According to AM05, In substituting for Ti in TiSi5C6 [#146] (substituted fraction x = 1/4) has a theoretical widest DOS gap near the Fermi level EF of 1.378 eV and a theoretical E_LUMO − E_HOMO of 0.025 eV.